Calculated properties

- Pd7ScAs2(100) surface (I4/mmm), 8.0 Å slab: HSE06 work function Φ 4.47 eV
- AlTi2 (P-62m): AM05 density of electronic states g(E) within roughly 0.4 eV on either side of the Fermi level 0.864 states/eV per atom
- ordered TiTa0.5Nb0.5C2 (I4/mmm), P_{C} (next to 2 Nb, 2 Ta and 2 Ti), site fraction 1/16: r²SCAN substitutional energy 1.92 eV
- RuMn4Nb5 (P4/mmm): r²SCAN elastic tensor component C33 432.7 GPa, elastic tensor component C44 73.15 GPa, Poisson's ratio ν_H in the Hill approximation 0.317, speed of sound (longitudinal, polycrystalline) 6.389 km s⁻¹, S-wave velocity of the polycrystalline material 3.308 km s⁻¹, Debye temperature (elastic) 451.9 K
- Zn4KP3(11-20) surface (R-3m), 10.0 Å slab: r2SCAN+rVV10 surface energy γ 0.69 J/m²
- ordered YIn1.5Al1.5N4 (P-4), neutral V_{Y} (site 2 of 2), simulation box of 32 atoms: r2SCAN+SOC total spin magnetic moment of the cell 3 Bohr magnetons, largest single-site spin moment (m_max) 0.498 Bohr magnetons, largest magnitude of the atomic orbital moment μ_L 0.001 Bohr magnetons
- Sr4Sb2O (I4mm): AM05 hole conductivity effective mass (directional harmonic mean) 0.261 m_e
- Al7RhRu6 (P4/mmm): HISS density of electronic states g(E) within roughly 0.4 eV on either side of the Fermi level 0.479 states/eV per atom, shear modulus (VRH average) 135.5 GPa, isotropic Young's modulus in the Voigt–Reuss–Hill (VRH) scheme 340.7 GPa, elastic tensor component C11 411.0 GPa, elastic tensor component C12 141.4 GPa, elastic tensor component C13 146.6 GPa